{"compound": "added In atom in a-Pd₈₀Si₂₀", "system": "relaxed from the largest voids, mean over sites", "method": "r²SCAN", "remark": "a learned potential made the glass", "Bader partial charge of indium at the transition state of the lowest-activation-energy hop [e]": 0.81, "volume assigned to indium by Bader partitioning at the transition state of the lowest-activation-energy hop [Å³]": 15.4, "magnetic moment of In at the easiest hop's saddle [μ_B]": 0, "nearest-neighbour distance of In at the saddle point of the lowest-barrier hop [angstrom]": 2.56}
{"compound": "Pd₂Si", "space_group": "P6̄2m", "system": "In interstitial migration", "method": "r²SCAN", "QTAIM (Bader) net atomic charge of In at the saddle point [e]": 0.73, "local magnetic moment on In in the transition state [μ_B]": 0, "saddle-point relaxation volume [Å³]": 31.5, "nearest indium-palladium distance at the transition state [angstrom]": 2.59, "nearest indium-silicon distance at the transition state [angstrom]": 2.81}